Calculated properties

| crystal | space group | functional | result |
|---|---|---|---|
| CsPbCuS2 | P2/c | HSE06 | computed Eg 1.66 eV |
| MgPt3In2 | P2/m | r2SCAN | reflectivity at 450 nm 50 %; reflectivity at 550 nm 57 %; reflectivity at 633 nm 62 %; reflectivity at 650 nm 63 % |